First-principles data

## GaP(100) [F4̄3m]/Ba₃P₄(110) [Fdd2] interface
r2SCAN+rVV10 with HSE06 band edges results
valence offset (film less substrate): -0.0917 eV
conduction offset (film less substrate): 1.05 eV

## PbTi₃O₇(001) [P2₁/m]/RbTmS₂(0001) [R3̄m] interface
r2SCAN+rVV10 results
work of separation: 0.951 J/m²
shortest distance across: 2.71 Å
interface dipole: 4.73 eV